[ωB97M-V//ωB97X-D3(BJ)] the gas-phase dissociation ScCl3(PMe3)⁺ → ScCl3⁺ + PMe3 (remark: not checked against measurements): dissociation energy at 0 K = 3.58 eV
[PBE0-D4//rev-vdW-DF2] solid Rh(C10H16)(C5Me5) (C10H16 has SMILES CC1=C(C)C(C)C(C)=C1C), molecular lattice, primitive orthorhombic, sp. gr. Pbca, Z = 8 (remark: the same calculation in rev-vdW-DF2 missed its lab check on differences between like compounds): static sublimation energy (no vibrations) = 92.0 kJ/mol, sublimation enthalpy at 298 K (estimated as the static energy minus 2RT) = 87.0 kJ/mol, D4 dispersion part of the static sublimation energy = 107.2 kJ/mol
[PBEsol (partly with r2SCAN force constants) + T-matrix and Boltzmann transport] zinc-blende gallium arsenide (#216), Ni_{Ga}, charge-neutral, N↑ − N↓ = 3 (remark: the same calculation in r2SCAN missed its lab check; leaves out scattering by the defect's spin or reorientation; from a small supercell, whose images affect the defect strongly; sensitive to a small gap between the defect's levels): lattice thermal conductivity at 300 K (1e17 defects/cm³) = 35.9 W/(m K), lattice thermal conductivity at 300 K (1e18 defects/cm³) = 35.8 W/(m K), lattice thermal conductivity at 300 K (1e19 defects/cm³) = 34.9 W/(m K), lattice thermal conductivity at 300 K (1e20 defects/cm³) = 28.8 W/(m K), lattice thermal conductivity at 300 K (1e21 defects/cm³) = 15.3 W/(m K)
[TASK] C on Si's site near the interface of SiO2 on the polar faces of 4H-SiC (model 3), 1.6 Å into the 4H-SiC from interface 2, the C face, (000-1), of 4H-SiC against SiO2, at a site bonded to 4 C (remark: one site in one model; one charge is only metastable; the same calculation in HSE06 missed its lab check): transition level above valence band of 4H-SiC (+2/+1) = -0.08 eV, transition level above valence band of 4H-SiC (+2/0) = -0.07 eV, transition level above valence band of 4H-SiC (+1/0) = -0.07 eV, transition level above valence band of 4H-SiC (0/-1) = 3.03 eV